formula, system, method, remark, lower limit of log10 of the uptake rate on oxidised Cu over that on SiO2 (150 °C), lower limit of log10 of the uptake rate on oxidised Cu over that on SiO2 (250 °C), upper limit of log10 of the uptake rate on oxidised Cu over that on SiO2 (150 °C), upper limit of log10 of the uptake rate on oxidised Cu over that on SiO2 (250 °C)
"Cu with native oxide, represented by Cu2O(100) bearing 5.6 bridging OH/nm², compared to a-SiO2 bearing 4.1 OH/nm²", "initial uptake of tricarbonyl(trimethylenemethane)ruthenium after the inhibitor (dimethylamino)trimethylsilane (100 Pa; a layer with a one-molecule gap in each cell wherever it stays), partial pressure of the precursor: 10 Pa", transition-state theory on HSE06-D3(BJ)//r2SCAN+rVV10 (no better than guessing on published processes), "r2SCAN+rVV10 missed its lab check on sticking probabilities; first steps on ideal surfaces, not a film's selectivity; one patch of a glass that a learned potential made; the limits are for a further step that takes 1 s or no time; the reference surface relaxed to a lower form; the slab has a lower form; this approach missed its lab check on selectivity; uptake on SiO2 is rough; uptake on oxidised Cu may be too low", -0.5, -2.8, 6.3, 6.6